{"compound": "the reaction Al(CH3)Br2* → Al(CH3)Br* + Br* on Mo(110)", "method": "optB88-vdW//rev-vdW-DF2", "remark": "the same calculation in rev-vdW-DF2 missed its lab check; no saddle, as the path falls straight to the products; a reactant or product has no intact minimum; further bonds break past the saddle", "E_max of the proposed path vs. gas-phase reactant [eV]": -2.75}
{"compound": "SiH2Cl2* → SiH2Cl* + Cl* on Ru(0001)", "method": "RPBE//rev-vdW-DF2", "remark": "it probably has a faster way to split; no saddle was found on the path; a reactant or product has no intact minimum", "E_max of the proposed path vs. gas-phase reactant [eV]": 0.40}
{"compound": "the reaction H2* → 2 H* on Ir(111) precovered with 3.1 acac per nm²", "system": "1.61 nm² cell, acac: acetylacetonate", "method": "rev-vdW-DF2", "remark": "this method missed its lab check on clean surfaces' barriers; the layer has a lower arrangement that the search missed; the search may have missed a lower arrangement of the layer; no saddle, as the path falls straight to the products; the top lies below the separated reactants or products", "E_max of the proposed path vs. gas-phase reactant [eV]": -0.14}